Simulation summary

We ran PBEsol (partly with r2SCAN force constants) + T-matrix and Boltzmann transport on C-site Cr in 3C-silicon carbide (#216) (q = +1, spin moment 3 μB, Cr relaxed off-site into an interstitial-vacancy-like configuration, defect density 1e20 cm⁻³, without phonon-carrier scattering) (remark: the same calculation in r2SCAN missed its lab check on dopants that give free carriers; the defect's scattering is probably a little low; leaves out scattering by the defect's spin or reorientation; may not be converged in the phonon mesh) and found that its lattice thermal conductivity at 200 K is 178 W/(m K), its lattice thermal conductivity at 400 K is 119 W/(m K) and its lattice thermal conductivity at 600 K is 92.3 W/(m K).
We ran r2SCAN + T-matrix and Boltzmann transport on Nb on C's site in C (Fd-3m) (charge +1, Nb relaxed off the site, no free-carrier scattering, 1e20 defects/cm³) (remark: this method missed its lab check on dopants that give free carriers) and found that its lattice thermal conductivity at 200 K is 694 W/(m K), its lattice thermal conductivity at 400 K is 372 W/(m K) and its lattice thermal conductivity at 600 K is 334 W/(m K).
When O-site C in beta-gallium oxide (threefold-coordinated O site (two tetrahedral Ga neighbors), +4 charge state, C relaxed off-site, resembling an interstitial-vacancy pair, free-carrier scattering neglected, defect concentration 1×10²⁰ cm⁻³, directionally averaged) is calculated with r2SCAN + T-matrix and Boltzmann transport (remark: this method missed its lab check on dopants that give free carriers; the defect's scattering is probably a little low; rough, as a distortion around the defect is nearly unstable), the lattice thermal conductivity at 200 K is 12.8 W/(m K), the lattice thermal conductivity at 400 K is 7.86 W/(m K) and the lattice thermal conductivity at 600 K is 5.89 W/(m K).